RPBE gives BaAg3Ga4 (space group P4/mmm) (on the lattice of BaCu3Ga4) a density of states within about 0.2 eV of the Fermi level of 0.412 states/eV per atom.
vdW-DF-C09 predicts that Ni2Al (space group P-3m1) (+2% biaxial strain in the (11-20) plane, other dimensions held) has a density of states within about 0.2 eV of the Fermi level of 0.544 states/eV per atom.
PBEsol predicts that fluorite-type LuH2 (space group Fm-3m) has a density of states within about 0.2 eV of the Fermi level of 0.192 states/eV per atom and a mean Fermi velocity of 7.195 10⁵ m/s.
r2SCAN gives perovskite-type Rh₃YB (space group Pm3̄m) ((110) in-plane biaxial strain of +3%) a density of states within about 0.2 eV of the Fermi level of 0.698 states/eV per atom, an energy relative to the unstrained cell of 25.52 meV/atom and a mean in-plane stress, positive in tension of 9.031 GPa.
GFN1-xTB (tight binding) predicts that GaB₃N₂As₂ (space group Cm) has a density of states within about 0.2 eV of the Fermi level of 0.157 states/eV per atom.
rSCAN predicts that a free-standing 2D crystal of InBiMnTe₄ has a density of states within about 0.2 eV of the Fermi level of 0.119 states/eV per atom, a spin polarisation near the Fermi level of 82.51 % and a largest spin moment on one atom of 4.250 μB.
PBEsol gives SnGe (space group Imm2) (uniaxial [010] strain of +2%, laterally clamped) a density of states within about 0.2 eV of the Fermi level of 0.098 states/eV per atom, an energy relative to the unstrained cell of 2.931 meV/atom and a uniaxial stress, positive in tension of 1.771 GPa.
r2SCAN gives Cd₃SnSe₃Te (space group Pmmm) a density of states within about 0.2 eV of the Fermi level of 0.146 states/eV per atom.
LAK predicts that TaZr₃C₄ (space group Pm3̄m) has a density of states within about 0.2 eV of the Fermi level of 0.166 states/eV per atom.
PBE predicts that ZnHgTe₂ (space group R3̄m) (in the unit cell of CdZnTe₂) has a density of states within about 0.2 eV of the Fermi level of 0.587 states/eV per atom and a mean Fermi velocity of 6.121 10⁵ m/s.
PBE gives CdZn2As2 (space group P-42m) (remark: doubtful) a density of states within about 0.2 eV of the Fermi level of 0.157 states/eV per atom.
LDA predicts that TaSi₂C₃ (space group P3m1) has a density of states within about 0.2 eV of the Fermi level of 0.338 states/eV per atom.
PBEsol predicts that ZnPtNb₄ (space group C2/m) has a density of states within about 0.2 eV of the Fermi level of 0.837 states/eV per atom.
vdW-DF-C09 predicts that VCrS₄ (space group P6̄m2) (+2.25% [112̄0]/[0001] shear strain) has a density of states within about 0.2 eV of the Fermi level of 0.448 states/eV per atom, a spin polarisation near the Fermi level of -13.88 %, a largest spin moment on one atom of 0.381 μB, an energy relative to the unstrained cell of 0.490 meV/atom and a shear stress of 0.430 GPa.
LDA gives In₃AsSb₂ (space group I4/mmm) ((001) in-plane biaxial strain of -4.5%) (remark: doubtful: the k-mesh, or the interpolation on it, may be too coarse) a density of states within about 0.2 eV of the Fermi level of 0.569 states/eV per atom.
LAK gives Pd₃Pt₃GeSi₂ (space group P6̄2m) (+3.6% equibiaxial strain in (0001), other strain components zero) a density of states within about 0.2 eV of the Fermi level of 0.191 states/eV per atom.
PBE+D3(BJ) gives GaP (space group P63/mmc) a density of states within about 0.2 eV of the Fermi level of 0.362 states/eV per atom, a mean Fermi velocity of 7.576 10⁵ m/s and an energy relative to the wurtzite structure of 374.1 meV/atom.
PW91 predicts that IrRh2Al (space group P4/mmm) (on the lattice of IrCo2Al) has a density of states within about 0.2 eV of the Fermi level of 0.957 states/eV per atom and a mean Fermi velocity of 3.763 10⁵ m/s.
PBE predicts that Pt₂Si (space group P6₃/mmc) (under an applied pressure of 10 GPa) has a density of states within about 0.2 eV of the Fermi level of 0.423 states/eV per atom.
optB88-vdW gives NbSbBr (space group R3m) a density of states within about 0.2 eV of the Fermi level of 0.771 states/eV per atom and a mean Fermi velocity of 3.226 10⁵ m/s.
SCAN predicts that MoLu₂N₂O₂ (space group P6̄m2) has a density of states within about 0.2 eV of the Fermi level of 0.177 states/eV per atom and a largest spin moment on one atom of 0.944 μB.
PBE predicts that TaTiC₂ (space group R3̄m) has a density of states within about 0.2 eV of the Fermi level of 0.300 states/eV per atom and a mean Fermi velocity of 6.677 10⁵ m/s.
WC gives ScY (space group R-3m) a density of states within about 0.2 eV of the Fermi level of 1.710 states/eV per atom and a mean Fermi velocity of 2.614 10⁵ m/s.
LDA predicts that Ga2S3 (space group R-3c) (on the lattice of In2S3) (remark: doubtful) has a density of states within about 0.2 eV of the Fermi level of 0.039 states/eV per atom.
LDA predicts that SnCdS₂ (space group P4mm) (remark: doubtful) has a density of states within about 0.2 eV of the Fermi level of 0.201 states/eV per atom.
PBEsol gives BiGaMn₆ (space group P6̄m2) (uniaxial strain ∥ [0001]: +1.6%) a density of states within about 0.2 eV of the Fermi level of 0.942 states/eV per atom, a spin polarisation near the Fermi level of -0.45 % and a largest spin moment on one atom of 1.984 μB.
r²SCAN+rVV10 gives GeSi₃C₄ (space group Pmm2) ((001) in-plane biaxial strain of -1%) a density of states within about 0.2 eV of the Fermi level of 0.176 states/eV per atom, an energy relative to the unstrained cell of 2.768 meV/atom and a mean in-plane stress, positive in tension of -3.676 GPa.
PW91 gives a free-standing 2D crystal of FeOCl a density of states within about 0.2 eV of the Fermi level of 1.111 states/eV per atom, a spin polarisation near the Fermi level of -43.88 % and a largest spin moment on one atom of 3.307 μB.
PBE predicts that ZrVN2 (space group P-3m1) (-3% biaxial strain in the (0001) plane) has a density of states within about 0.2 eV of the Fermi level of 0.605 states/eV per atom and a mean Fermi velocity of 3.564 10⁵ m/s.
vdW-DF predicts that NiPt₃GeSi₃ (space group Pm) (under an applied pressure of 5 GPa) has a density of states within about 0.2 eV of the Fermi level of 0.266 states/eV per atom.
PBEsol predicts that AlBiN₂ (space group R3̄m) (under an applied pressure of 12 GPa) has a density of states within about 0.2 eV of the Fermi level of 0.117 states/eV per atom.
r2SCAN predicts that Sn₂In₄Au₃ (space group P3̄m1) (uniaxial strain ∥ [0001]: +2.25%) has a density of states within about 0.2 eV of the Fermi level of 0.346 states/eV per atom, an energy relative to the unstrained cell of 2.671 meV/atom and a uniaxial stress, positive in tension of 1.479 GPa.